Computed values

Task: estimate the LAK on r2SCAN geometries result for a Zn atom (bonded to 4 O; 3.88 Å from the defect) at interstitial H (charge -1; as a hydroxyl; nearest metals Zn at 2.5 Å, Zn at 2.5 Å, In at 2.7 Å, Ga at 2.7 Å and Zn at 3.2 Å) in amorphous In-Ga-Zn oxide (In:Ga:Zn = 2:1:3) (remark: such values missed their lab check; a learned potential made the glass; it may ionize in a larger cell; metals trap two of the electrons, and in HSE06 such forms are almost never as stable as charge +1).
Answer: quadrupole coupling C_Q of ⁶⁷Zn 27.3 MHz

Q: What does r2SCAN meta-GGA give for a Zn atom (bonded to 4 O; 3.68 Å from the defect) at an O vacancy holding one H (charge -1; as H on metal; the missing O was bonded to 1 In and 3 Zn; nearest metals Zn at 1.9 Å, Zn at 2.0 Å, Zn at 2.1 Å, In at 2.6 Å and Zn at 3.1 Å) in amorphous In-Zn oxide (In:Zn = 1:5) (remark: such values missed their lab check; a learned potential made the glass; metals trap two of the electrons, and in HSE06 such forms are almost never as stable as charge +1)?
A: The quadrupole coupling C_Q of ⁶⁷Zn is -10.4 MHz and the field-gradient asymmetry η is 0.82.

Q: What does LAK on r2SCAN geometries give for a Zn atom (bonded to 4 O; 3.43 Å from the defect) at interstitial H (charge +1; as a hydroxyl; nearest metals In at 2.5 Å, In at 2.5 Å, In at 2.6 Å, In at 3.1 Å and Ga at 3.3 Å) in amorphous multicomponent oxide with In, Ga and Zn cations in a mole ratio of 3:2:1 (remark: such values missed their lab check; a learned potential made the glass)?
A: The quadrupole coupling C_Q of ⁶⁷Zn is 19.2 MHz.

Q: What does r2SCAN with semicore states give for a Zn atom (bonded to 4 O at 1.89 to 2.08 Å) in non-crystalline Ga-Zn oxide of metal composition Ga:Zn = 1:1 (defect-free, quenched sample 3) (remark: such values missed their lab check; a learned potential made the glass; the sign means little, as η is near 1)?
A: The quadrupole coupling C_Q of ⁶⁷Zn is 18.6 MHz.